Calculated properties

Formula & Symmetry & Functional & Result \\
\hline
CaSn(OH)2Br2 & P3m1 & r²SCAN shifted to the HSE06 gap & refractive index in the long-wavelength limit 2.04; high-frequency dielectric constant 4.14; index of refraction at 589 nm 2.12; double refraction at long wavelengths 0.072; optical birefringence at 589 nm 0.082; V-number 16 \\
K2InNpBr6 & P21/c & r²SCAN+U & 5f orbital population per Np atom (occupied states) 4.2; occupied Np 5f band centre relative to the VBM -0.57 eV; 4p orbital population per Br atom (occupied states) 5.5; occupied Br 4p band centre relative to the VBM -2.64 eV \\
Sc$_3$TaIr$_4$ & I4/mmm & r²SCAN & formation enthalpy -0.9 eV atom⁻¹ \\
LiAsTeO6 & P-31c & r²SCAN & energy above the convex hull 0.0 meV/atom; E$_{coh}$ per atom 4.01 eV atom⁻¹; density 5.05 g cm⁻³; energy of formation including the spin-orbit interaction -1.366 eV atom⁻¹ \\
CuAu$_{14}$Al & Amm2 & r²SCAN & worst-axis ρ$_{0λ}$ 12.3 ×10⁻¹⁶ Ω m² \\
La$_3$AuSnS$_7$ & P6$_3$ & r²SCAN & ab-plane effective electron mass 1.7 m_e; electron effective mass m$_e$* along the c direction 0.85 m_e \\
FeCo$_6$Ga & P-6m2 & r²SCAN & plasma frequency 5.11 eV; √⟨v_F²⟩ 3.52 ×10⁵ m/s; ρλ 9.87 ×10⁻¹⁶ Ω m²; minimum unscreened plasma frequency 4.89 eV; max. plasma freq. 5.53 eV; ρ × λ (best axis) 8.93 ×10⁻¹⁶ Ω m² \\
Ta$_6$PtSn & Pm-3 & r²SCAN & density of states at the Fermi level 1.26 per eV per atom \\
BaSrCaMgSi$_2$O$_8$ & P3m1 & r²SCAN & B$_0$ 112 GPa \\
LaPd$_3$Ge$_2$ & P6$_3$/mmc & r²SCAN & imaginary dielectric function ε$_2$ (interband only) at 0.5 eV 60; imaginary dielectric function ε$_2$ (interband only) at 0.75 eV 45; imaginary dielectric function ε$_2$ (interband only) at 1 eV 23; imaginary dielectric function ε$_2$ (interband only) at 1.25 eV 19; imaginary dielectric function ε$_2$ (interband only) at 1.5 eV 15; imaginary dielectric function ε$_2$ (interband only) at 2 eV 12 \\
Cs2CoSiO4 & Cmc21 & r²SCAN+U & Pugh ratio (K/G) 2.84; longitudinal acoustic velocity 3.53 km s⁻¹; shear wave velocity 1.72 km s⁻¹; Debye sound velocity v$_D$ 1.94 km s⁻¹; Debye temperature 218 K; κ$_L$,min 0.55 W m⁻¹ K⁻¹ \\
YZrCo4 & F-43m & r²SCAN & average Bader charge of Y 1.46 e; average Bader charge of Zr 1.35 e; average Bader charge of Co -0.70 e \\
CaNbO4 & P-1 & r²SCAN shifted to the HSE06 gap & refractive index for 589 nm light polarised at an angle of 35° to the b-axis 1.90; principal refractive index at 589 nm (44° from a) 1.94; n(589 nm) at 21° from c 2.09 \\
Cs$_2$RbHoF$_6$ & P2$_1$/c & r²SCAN & mean atomic volume 22 Å³/atom \\
KTmSe$_2$ & R-3m & r²SCAN+rVV10 & basal-plane hole effective mass 0.48 m_e; hole effective mass along [001] 3.1 m_e \\
Hf$_2$GeSi & Amm2 & r²SCAN & single-crystal elastic constant C11 238 GPa; single-crystal elastic constant C12 131 GPa; single-crystal elastic constant C13 75.5 GPa; single-crystal elastic constant C22 233 GPa; single-crystal elastic constant C23 70.9 GPa; single-crystal elastic constant C33 328 GPa \\
Li$_2$Cu$_2$TiS$_4$ & I-42m & r²SCAN & electric field gradient V$_{zz}$ at Li -0.023 ×10²¹ V/m²; EFG asymmetry parameter η at the Li site 0.44; Li quadrupolar coupling constant C$_Q$ (absolute value) 0.022 MHz; frequency of the uppermost Li NQR line 0.011 MHz; electric field gradient V$_{zz}$ at Cu -1.26 ×10²¹ V/m²; EFG asymmetry parameter η at the Cu site 0.43 \\
MgZnGe$_2$O$_6$ & C2/c & r²SCAN & m$_e$* 0.34 m_e \\
SiO$_2$ (silica) & I-43m & r²SCAN & energy offset between the first and second valence bands 0.00 eV \\
ScHfTa$_2$C$_4$ & P2/m & r²SCAN & total DOS at the Fermi energy calculated with SOC 0.19 per eV per atom; atomization energy per atom with SOC 7.84 eV atom⁻¹ \\
YPd$_3$Sn$_2$ & P6$_3$/mmc & r²SCAN & 5p orbital population per Sn atom (occupied states) 2.7; Sn 5p-band center vs. E$_F$ (occupied states) -3.52 eV \\
LaCuTeS & P2$_1$/c & r²SCAN & single-crystal elastic constant C44 40.3 GPa; single-crystal elastic constant C55 29.8 GPa; single-crystal elastic constant C66 40.6 GPa; single-crystal elastic constant C15 -0.8 GPa; single-crystal elastic constant C25 -0.7 GPa; single-crystal elastic constant C35 -5.7 GPa \\
Cs$_3$Mn$_2$I$_8$ & R-3m & r²SCAN+U+rVV10 & Mn atomic magnetic moment μ(Mn) 4.39 μ_B \\
Ba$_2$AuAl$_4$Si$_3$ & P-4m2 & r²SCAN & CIELAB lightness L* 79; a* coordinate in CIELAB color space 1; CIELAB b* 1; metric chroma C*$_{ab}$ 1 \\